ZrGa3 (I4/mmm), interstitial H / r²SCAN / binding energy of one added H atom -0.37 eV / volume that one added H atom takes up 2.8 Å³ / change of the cell's net moment with one H atom added 0.00 μB
Ta2NbAl3B12 (P6/mmm), interstitial H / r²SCAN (remark: in a cell of 18 atoms) / binding energy of one added H atom -1.87 eV / volume that one added H atom takes up 3.8 Å³
La12TiPd12Sn11 (Amm2, No. 38), H(i) / r²SCAN / binding energy of one added H atom 0.94 eV / volume that one added H atom takes up 1.9 Å³ / change of the cell's net moment with one H atom added 0.84 μB
ZrTaC2 (R-3m, No. 166), H(i) / r²SCAN / binding energy of one added H atom -1.02 eV / volume that one added H atom takes up 2.3 Å³ / change of the cell's net moment with one H atom added 0.00 μB
Mg21Ta10N30 (Cm), interstitial H / GGA-PBEsol / binding energy of one added H atom -1.26 eV / volume that one added H atom takes up 2.9 Å³ / change of the cell's net moment with one H atom added 0.00 μB
MgZrAs2 (I41/amd, No. 141), H(i) / r²SCAN / binding energy of one added H atom -0.93 eV / volume that one added H atom takes up 2.1 Å³ / change of the cell's net moment with one H atom added 0.00 μB
Ca6Pd16Al7 (Fm-3m, No. 225), H(i) / r²SCAN / binding energy of one added H atom 1.01 eV / volume that one added H atom takes up -4.5 Å³ / change of the cell's net moment with one H atom added 0.00 μB
MoTc2Be (Fm-3m), interstitial H / r²SCAN / binding energy of one added H atom -0.22 eV / volume that one added H atom takes up 2.4 Å³ / change of the cell's net moment with one H atom added 0.00 μB
Tm2ZrNi2 (P-1), interstitial H / BEEF-vdW (remark: 4f moments left out) / binding energy of one added H atom 0.82 eV / volume that one added H atom takes up -1.4 Å³ / change of the cell's net moment with one H atom added 0.00 μB
Zr4Cu4In3Sn (P-43m, No. 215), H(i) / r²SCAN / binding energy of one added H atom -0.54 eV / volume that one added H atom takes up 1.8 Å³ / change of the cell's net moment with one H atom added 0.00 μB
Mg3Ga9As11 (R3m), interstitial H / r²SCAN / binding energy of one added H atom -0.87 eV / volume that one added H atom takes up -7.1 Å³ / change of the cell's net moment with one H atom added 0.00 μB
B2 IrAl, H(i) / r²SCAN / binding energy of one added H atom -1.51 eV / volume that one added H atom takes up 5.1 Å³ / change of the cell's net moment with one H atom added 0.82 μB
OsBeSi (Fdd2, No. 43), H(i) / r²SCAN / binding energy of one added H atom -1.83 eV / volume that one added H atom takes up 3.6 Å³ / change of the cell's net moment with one H atom added 0.00 μB
Sr2Pt (Pnma), interstitial H / r²SCAN / binding energy of one added H atom 0.37 eV / volume that one added H atom takes up -7.1 Å³ / change of the cell's net moment with one H atom added 0.00 μB
Sm6Ni16AlSi6 (Fm-3m, No. 225), H(i) / r²SCAN (remark: 4f moments left out) / binding energy of one added H atom 1.39 eV / volume that one added H atom takes up -0.2 Å³ / change of the cell's net moment with one H atom added -1.25 μB
LiYTe2 (R-3m, No. 166), H(i) / r²SCAN / binding energy of one added H atom -1.61 eV / volume that one added H atom takes up -4.6 Å³ / change of the cell's net moment with one H atom added 0.00 μB
ScGa3 (P63/mmc), interstitial H / r²SCAN / binding energy of one added H atom -0.44 eV / volume that one added H atom takes up 11.5 Å³ / change of the cell's net moment with one H atom added 0.00 μB
CoPt3As8 (R-3, No. 148), H(i) / r²SCAN (remark: in a cell of 12 atoms) / binding energy of one added H atom -0.27 eV / volume that one added H atom takes up 2.7 Å³
NiPdAs4 (P21/c, No. 14), H(i) / r2SCAN+rVV10 / binding energy of one added H atom -0.70 eV / volume that one added H atom takes up 6.7 Å³ / change of the cell's net moment with one H atom added 0.00 μB
Pd25Ge9 (P-3, No. 147), H(i) / r²SCAN / binding energy of one added H atom -0.31 eV / volume that one added H atom takes up 3.2 Å³ / change of the cell's net moment with one H atom added 0.00 μB
ordered Zr0.5Ti0.5N (R-3m, No. 166), H(i) / r²SCAN / binding energy of one added H atom -1.69 eV / volume that one added H atom takes up 2.8 Å³ / change of the cell's net moment with one H atom added 0.00 μB
Ru3OsSi4 (Im-3m, No. 229), H(i) / r²SCAN / binding energy of one added H atom -1.90 eV / volume that one added H atom takes up 3.9 Å³ / change of the cell's net moment with one H atom added 0.00 μB
NiRhPt2 (P4/mmm, No. 123), H(i) / r²SCAN / binding energy of one added H atom -0.27 eV / volume that one added H atom takes up 2.7 Å³ / change of the cell's net moment with one H atom added -0.87 μB / net moment lost on adding one H atom 0.87 μB
Tm6Ni3Zn2 (I4/mmm, No. 139), H(i) / r²SCAN (remark: 4f moments left out) / binding energy of one added H atom 1.07 eV / volume that one added H atom takes up 0.9 Å³ / change of the cell's net moment with one H atom added 0.00 μB
ZrTa2C3 (P-3m1), interstitial H / r²SCAN / binding energy of one added H atom -1.55 eV / volume that one added H atom takes up 2.7 Å³ / change of the cell's net moment with one H atom added 0.00 μB
NbMo4B5 (I41/a, No. 88), H(i) / r²SCAN / binding energy of one added H atom -1.13 eV / volume that one added H atom takes up 2.7 Å³ / change of the cell's net moment with one H atom added 0.00 μB
GaAl2P3 (Cmc21, No. 36), H(i) / r²SCAN / binding energy of one added H atom -1.96 eV / volume that one added H atom takes up 10.6 Å³ / change of the cell's net moment with one H atom added 1 μB
Ga2AlP3 (P3m1, No. 156), H(i) / r²SCAN / binding energy of one added H atom -2.04 eV / volume that one added H atom takes up 10.1 Å³
B3 BeTe, H(i) / r2SCAN+rVV10 / binding energy of one added H atom -1.85 eV / volume that one added H atom takes up 12.5 Å³ / change of the cell's net moment with one H atom added 1 μB
CoPd2 (Immm, No. 71), H(i) / r²SCAN (remark: in a cell of 15 atoms) / binding energy of one added H atom -0.16 eV / volume that one added H atom takes up 2.8 Å³
MgCu4Sn-type NdMgNi4, H(i) / r²SCAN (remark: 4f moments left out) / binding energy of one added H atom 0.35 eV / volume that one added H atom takes up 4.4 Å³ / change of the cell's net moment with one H atom added -0.64 μB
Mn6Si2B (P-62m, No. 189), H(i) / r²SCAN (remark: in a cell of 18 atoms) / binding energy of one added H atom -0.12 eV / volume that one added H atom takes up 2.8 Å³